amorphous indium gallium zinc oxide with an atomic ratio of In:Ga:Zn = 2:1:1, Zn atom (bonded to 4 O; to 5 O without the defect; 2.92 Å from the defect) at an O vacancy (charge +2; the missing O was bonded to 3 In and 1 Zn; nearest metals In at 2.2 Å, In at 2.4 Å, In at 2.4 Å, Zn at 2.9 Å and Ga at 3.5 Å) by HSE06 on r2SCAN geometries (remark: such values missed their lab check; a learned potential made the glass; includes a lasting rearrangement of the glass) => quadrupole coupling C_Q of ⁶⁷Zn 12.6 MHz
hydroxylated α-Al2O3(0001), with 15.3 bridging OH per nm², surface O atom (bonded to 2 Al, and to Zr of the adsorbate; level with the adsorbate-free surface's top heavy atom; one of 2 alike) beside the adsorbed product of the step O-H* + O-ZrCl3* → (O)2ZrCl2* + HCl (earlier: ZrCl4 binds at O-H and loses Cl as HCl), coverage 0.73 per nm² by r2SCAN on r2SCAN+rVV10 geometries (remark: the product may have lower forms) => range of the initial-state O 1s shifts over the like atoms (highest less lowest) 0.34 eV